Calculations on Ta at the Σ11 (332)[1-10] symmetric tilt grain boundary in bcc Mo (0.93 nm² per solute atom) with RPBE (remark: the same calculation in r2SCAN missed its lab check) yield an impurity segregation energy from substitutional solution in bulk molybdenum, energetically most favourable site (negative if bound) of -0.11 eV.